Computed values

We ran DFT-PBEsol on substitutional N on the O site in O1 Zr2 in P$\bar{3}$m1, no. 164 (1 in 9) and found that its average DOS within approximately ±0.4 eV of the Fermi level is 0.438 states/eV per atom.